DFT results

compound	symmetry	case	method	κL,a [W/m·K]	lattice thermal conductivity along the b axis [W/m·K]	κph ∥ c [W/m·K]
Li2SeO4	R-3	at 300 K	r²SCAN	3.5	3.5	5.6